First-principles data

- α-AgSO4 (space group C2/c): r²SCAN+rVV10 formation energy per atom -1.05 eV atom⁻¹